Simulation summary

DFT (PBEsol) run on NdAlH6 (11-20) surface (R-3m, rhombohedral), slab thickness = 15.7 Å (remark: doubtful) finished: specific surface energy = 0.41 J/m²
HSE06 hybrid DFT run on In5P4Sb (Imm2), (100) surface, 8.5 Å film finished: specific surface energy = 0.56 J/m²
DFT (PBEsol) run on WCo5 (10-10) surface (P-62m, hexagonal), slab thickness = 7.5 Å finished: specific surface energy = 3.30 J/m²
PET-OMat-S (machine-learned potential) run on La3Pd (110) surface (Cmcm, orthorhombic), slab thickness = 7.3 Å finished: specific surface energy = 0.84 J/m²
BEEF-vdW run on LiAuS2 (010) surface (C2/m, monoclinic), slab thickness = 12.4 Å finished: specific surface energy = 0.79 J/m²
HSE06 hybrid DFT run on Au3Cu2 (Immm), (001) surface, 15.0 Å film (remark: doubtful: it includes the strain energy of another functional's geometry) finished: specific surface energy = 1.05 J/m² [experiment: Cu0.4Au0.6 (alloy): mean surface energy = 0.91 J/m² (1123 K)]
r2SCAN meta-GGA run on PtAu5 (Cmmm), (010) surface, 11.9 Å film finished: specific surface energy = 1.13 J/m²
Stillinger-Weber (force field) run on Cd5ZnS2Se4 (10-10) surface (P31m, trigonal), slab thickness = 12.6 Å finished: specific surface energy = 0.85 J/m²
r2SCAN+D3(BJ)-ATM+SOC run on Mg3WN3 (001) surface (Cmcm, orthorhombic), slab thickness = 6.6 Å finished: specific surface energy = 1.30 J/m²
r2SCAN meta-GGA run on MoCr2 (10-10) surface (P63/mmc, hexagonal), slab thickness = 8.2 Å finished: specific surface energy = 3.17 J/m²
DFT (PBEsol) run on BaPd2Ga (10-10) surface (P63/mmc, hexagonal), slab thickness = 7.6 Å finished: specific surface energy = 1.16 J/m²
optB88-vdW run on Hf3MoRu2 (110) surface (P4/mmm, tetragonal), slab thickness = 6.8 Å (remark: doubtful: it includes the strain energy of another functional's geometry) finished: specific surface energy = 2.55 J/m²